1. Mg5Ta3N8 (space group R-3m, No. 166): r2SCAN+D3(BJ)-ATM density of states within about 0.4 eV of the Fermi energy 0.152 states/eV per atom
2. WMoAl10 (space group P312, No. 149): HSE06 density of states within about 0.4 eV of the Fermi energy 0.144 states/eV per atom
3. Ba2AuSb (space group P4/mmm, No. 123): PBEsol density of states within about 0.4 eV of the Fermi energy 0.394 states/eV per atom
4. NiZnGa (space group P4_2/mmc, No. 131), Ni-site Fe, 12.5% Fe: LDA density of states within about 0.4 eV of the Fermi energy 0.403 states/eV per atom